According to harmonic transition-state theory on r2SCAN+rVV10//rev-vdW-DF2, loss of one H atom from adsorbed SiH₃Br to the surface, forming SiH₂Br* and H*, on Si-terminated TiSi₂ (C54) (111) (remark: the same calculation in rev-vdW-DF2 missed its lab check on barriers; a pose with a barely broken bond is lower; the saddle is mainly another motion than the bond's breaking) has a log10 k_fwd (s⁻¹) at 200 °C of 10.8, a log10 k_fwd (s⁻¹) at 300 °C of 10.8 and a log10 k_fwd (s⁻¹) at 400 °C of 10.8.
At the harmonic transition-state theory on optB88-vdW//rev-vdW-DF2 level, the dissociation step *CH₂NH → *CH₂ + *NH on the (110) facet of W (remark: the same calculation in rev-vdW-DF2 missed its lab check on barriers) shows a log10 k_fwd (s⁻¹) at 200 °C of 6.8, a log10 k_fwd (s⁻¹) at 300 °C of 7.9, a log10 k_fwd (s⁻¹) at 400 °C of 8.7, a log10 of the site-normalized backward rate constant in s⁻¹ at unit coverages, 300 °C of -3.2 and a log10 of the reactive uptake coefficient per gas-surface collision at T = 300 °C of 0.0.
At the harmonic transition-state theory on optB88-vdW//rev-vdW-DF2 level, the reaction Ir(CH2CHCH2)2* + O* → Ir(CH2CHCH2)(CH2CHCH)* + OH* on Ir(111) (remark: the same calculation in rev-vdW-DF2 missed its lab check on barriers; the barrier may be far too high, as the path may not begin at the reactant's lowest pose) shows a 200 °C forward rate constant per site at unit coverages, log10(k/s⁻¹) of 0.1, a 300 °C forward rate constant per site at unit coverages, log10(k/s⁻¹) of 2.4, a 400 °C forward rate constant per site at unit coverages, log10(k/s⁻¹) of 4.0 and a log10 of the site-normalized backward rate constant in s⁻¹ at unit coverages, 300 °C of 1.9.
According to harmonic transition-state theory on optB88-vdW//rev-vdW-DF2, the dissociation of adsorbed CH₃CCHCCH₂ into adsorbed CH₃CCHCCH and H on the Co/Si-terminated CoSi(100) surface (remark: the same calculation in rev-vdW-DF2 missed its lab check on barriers) has a log10 k_fwd (s⁻¹) at 200 °C of 10.4, a log10 k_fwd (s⁻¹) at 300 °C of 10.8, a log10 k_fwd (s⁻¹) at 400 °C of 11.2 and a log10 of the site-normalized backward rate constant in s⁻¹ at unit coverages, 300 °C of 9.6.
At the harmonic transition-state theory on RPBE//rev-vdW-DF2 level, the reaction Ti(NH)Br* → TiBr* + NH* on N/Ti-terminated TiN(100) (remark: the saddle has no imaginary mode on a rigid slab) shows a log10 k_fwd (s⁻¹) at 200 °C of -13.6, a log10 k_fwd (s⁻¹) at 300 °C of -9.0, a log10 k_fwd (s⁻¹) at 400 °C of -5.8 and a log10 of the site-normalized backward rate constant in s⁻¹ at unit coverages, 300 °C of 10.0.
According to harmonic transition-state theory on r2SCAN+rVV10//rev-vdW-DF2, the reaction MoO((CH3)3CN)* → Mo((CH3)3CN)* + O* on Mo(111) (remark: the same calculation in rev-vdW-DF2 missed its lab check on barriers) has a log10 k_fwd (s⁻¹) at 200 °C of -1.1, a log10 k_fwd (s⁻¹) at 300 °C of 1.4, a log10 k_fwd (s⁻¹) at 400 °C of 3.1 and a log10 of the site-normalized backward rate constant in s⁻¹ at unit coverages, 300 °C of 7.3.
At the harmonic transition-state theory on optB88-vdW//rev-vdW-DF2 level, the reaction CHCCHCHC* → CHCCH* + CHC* on Cu(111) (remark: the same calculation in rev-vdW-DF2 missed its lab check on barriers) shows a log10 k_fwd (s⁻¹) at 200 °C of -3.2, a log10 k_fwd (s⁻¹) at 300 °C of -0.2, a log10 k_fwd (s⁻¹) at 400 °C of 2.0 and a log10 of the site-normalized backward rate constant in s⁻¹ at unit coverages, 300 °C of 7.7.
At the harmonic transition-state theory on optB88-vdW//rev-vdW-DF2 level, the reaction OH* → H* + O* on Si-terminated tetragonal MoSi2(112) precovered with 12.1 O per nm² (1.24 nm² cell) (remark: the same calculation in rev-vdW-DF2 missed its lab check on clean surfaces' barriers; the surface itself rearranges; the layer rearranges into a higher form than its reference, and a lower one may exist; the layer has a lower arrangement that the search missed; the barrier may be too high, as the path starts above the reactants' lowest state; may include a further rebuilding of the surface) shows a log10 k_fwd (s⁻¹) at 200 °C of -8.7, a log10 k_fwd (s⁻¹) at 300 °C of -5.0, a log10 k_fwd (s⁻¹) at 400 °C of -2.4 and a log10 of the site-normalized backward rate constant in s⁻¹ at unit coverages, 300 °C of 3.1.